Simulation summary

## thermal ALD of Rh on Rh(111) from Rh(hfac)(CO)2, then Zn(C2H5)2, doses: 10 Pa for 2 s then 100 Pa for 10 s, with 5 s purges, hfac: hexafluoroacetylacetonate
a mean-field microkinetic model on rev-vdW-DF2 (worse than guessing on published processes) results
remark: this model missed its lab check; the model has no sink for the precursor's carbon, so any that stays limits growth; saturation is unsure, as dense layers rebuild the surface; no growth of Rh, with solid C favoured; that may be false, as this functional puts deposition too far uphill
net Rh growth per cycle (100 °C): 0.00 atoms/nm²
net Rh growth per cycle (200 °C): 0.00 atoms/nm²
net Rh growth per cycle (300 °C): 0.050 atoms/nm²

## (01-12) facet of InF<sub>3</sub>, reaction In* + 3 F* + CO(g) → In vacancy + InF3(CO)(g) at a top In atom (originally bonded to 6 F), 1.17 nm² cell
rev-vdW-DF2//r²SCAN+rVV10 results
remark: not checked against measurements
overall reaction energy per atom removed: 3.85 eV

## isolated neutral Te–Cs atom pair, lowest electronic state found, head-on collision, by centre-of-mass energy
scalar-relativistic PBE0 results
remark: not checked against measurements
distance of closest approach (at 1 eV): 2.357 Å
distance of closest approach (at 3 eV): 2.224 Å
distance of closest approach (at 10 eV): 1.974 Å
distance of closest approach (at 30 eV): 1.676 Å
distance of closest approach (at 100 eV): 1.329 Å
distance of closest approach (at 300 eV): 1.030 Å

## V_N defect in the interface region of Si<sub>3</sub>N<sub>4</sub> on Si(111), 2.9 Å into the amorphous Si3N4 from interface 2, at a site bonded to 3 Si, Fermi level at the VBM of Si, against N2 molecules
HSE06 results
remark: one site in one model; includes a wider rearrangement of the stack; not checked against measurements
formation energy (charge -1): 2.68 eV

## rhombohedral VI<sub>3</sub> (space group #148)
r²SCAN+rVV10//rev-vdW-DF2 results
remark: open d shells are described poorly without a U; only collinear orders in a small cell were searched
net magnetic moment per formula unit: 2 μB
largest atomic moment: 2.03 μB

## interstitial H in amorphous In-Ga-Zn oxide (In:Ga:Zn = 1:3:6)
HSE06 results
remark: a learned potential made the glass; not checked against measurements; leaves out levels buried in the valence band; some of its traps are shallow in r2SCAN, and may ionise in a larger cell
standard deviation over sites of the filled Kohn-Sham defect level (charge -1, as a hydroxyl beside two trapped electrons): 0.46 eV

## GaAs, S<sub>As</sub>, charge +1, no free-carrier scattering, 1e20 defects/cm³
HSE06 (partly with r²SCAN force constants) + T-matrix and Boltzmann transport results
remark: the same calculation in r2SCAN missed its lab check on dopants that give free carriers; the defect's scattering is probably a little low
lattice thermal conductivity at 200 K: 59.2 W/(m K)
lattice thermal conductivity at 400 K: 29.1 W/(m K)
lattice thermal conductivity at 600 K: 18.9 W/(m K)

## GeH<sub>4</sub> adsorbed on hydroxylated anatase TiO<sub>2</sub>(001) with 4.7 × 10¹⁴ terminal OH per cm², coverage 0.78 per nm², intact
r²SCAN+rVV10 results
remark: the real surface's reconstruction is left out
net Bader charge on the adsorbate: 0.02 e
vacuum level shift on adsorption: -0.05 eV

## tetragonal P42/nmc HfO<sub>2</sub> with Sb substituting 18.8% of the cation sites and charge-compensating vacancies on 4.69% of the O sites, stress-free, one quasi-random Hf26Sb6O61 cell
HSE06 results
remark: not checked against measurements; the tetragonal cell is distorted, and is tetragonal only on average
mean optical permittivity: 4.64

## splitting of the Hf–N bond of Hf(OH)<sub>3</sub>-NHHf(OH)<sub>3</sub> (a molecular model of the oxidised surface of hafnium nitride) on reaction with HCl in water, 3 further explicit waters, etchant at 1 mol/L, its parts already together, a path on which the metal first binds the new group
r²SCAN-D4/SMD//B3LYP-D4 results
remark: this method missed its lab check; includes the metal's uptake of water; the metal may hold too few waters; forms with a further bridge, which can be much lower, were left out
Gibbs energy of the reactant complex relative to the separated reactants (25 °C): -178.8 kJ/mol
Gibbs energy of the first transition state relative to the separated reactants (Hf-Cl forms, 25 °C): -153.1 kJ/mol
Gibbs energy of the intermediate relative to the separated reactants (with the bond whole and a new group other than water on the metal, 25 °C): -199.7 kJ/mol
Gibbs energy of the second transition state relative to the separated reactants (Hf-N breaks, 25 °C): -144.0 kJ/mol
Gibbs energy of the product complex relative to the separated reactants (25 °C): -232.5 kJ/mol

## 4H-SiC (space group P63mc), Ge on Si's site next to interstitial H, 4H polytype, charge 0, spin 1/2, on the quasi-cubic site of Si, about Cs symmetry, nucleus: Si with 4 C at 1.88 to 1.89 Å, 3.95 Å from the atom with the most spin
DD-PBE0 on HSE06 geometries results
remark: this charge is never the stable one
net spin on the atom (in its Voronoi cell): 0.018 electrons

## B1 TiN (001)–FCC Ir (111) contact, listed from the bottom up, matched at 11:16 surface cells, strained by up to 1.8%, each crystal's close-packed rows turned from the last one's by 4°
r²SCAN results
remark: this method missed its lab check; an idealized interface; a lower structure may exist
work of adhesion (between the lower TiN and the upper Ir): 2.17 J/m²